| compound | space group | functional | net magnetic moment μ [μB/atom] |
|---|---|---|---|
| KFeCoAs2 | P4/nmm | DFT (r2SCAN) | 0.0 |
| Rb2MnGeCl6 | Fm-3m | hybrid DFT (HSE06) | 0.0 |
| Y6Ir2Al | Immm | DFT (r2SCAN) | 0.0 |
| Re2Co2BeSi | Cmcm | DFT (r2SCAN) | 0.0 |
| NaH5TeO6 | P1 | r2SCAN+rVV10 | 0.0 |
| RbLi3BeO3 | Cmcm | DFT (r2SCAN) | 0.0 |
| rhodium oxyhydroxide | Pmn21 | DFT (PBE) | 0.0 |
| Ag2PdCl6 | Fm-3m | r2SCAN+rVV10 | 0.0 |
| WMoF6 | R-3 | r2SCAN+U | 0.0 |
| RbSrCl3 | R-3 | r2SCAN+rVV10 | 0.0 |
| Na5LiSb2 | P-6m2 | DFT (r2SCAN) | 0.0 |
| Ga4B9N9Se4 | P3m1 | r2SCAN+rVV10 | 0.0 |
| Li2HfS3 | C2/m | DFT (PBE) | 0.0 |
| rubidium tetrafluoroaurate | I4/mcm | hybrid DFT (HSE06) | 0.0 |
| LuZnF5 | I-4m2 | hybrid DFT (HSE06) | 0.0 |
| YScSeS | R3m | DFT (PBE) | 0.0 |